Computed values

Crystal, Symmetry, System, Method, Remark, Calculated bandgap energy [eV], experiment
ordered Mg0.5Cd0.5Se, R3m, -0.5% equibiaxial strain in (10-10), PBE0@PBE, -, 2.74, -
MoTiZr2S8, P2/m, at the lattice parameters of Zr2TiMoSe8, rev-vdW-DF2, -, 0.00, -
AlGaInN3, P3m1, -, HSE06@PBE, -, 1.87, -
B20 cobalt monosilicide, P213, -, PBEsol0, "doubtful: the run may have ended in a false, metastable or unconverged electronic or spin state", 0.80, -
rutile titanium dioxide, -, -, PBEsol+U, -, 2.05, band gap 3.1 eV (rutile)
Ge2SnSe2Te, Imm2, "+4.5% shear, axes [001] and [100]", HSE03, "doubtful: the step to a band edge, which was taken from another method's bands, may not hold here", 0.29, -
MoSi7C8, R3m, -, LDA, -, 0.00, -
bismuth monoselenide, Fm-3m, -, PBEsol, -, 0.00, -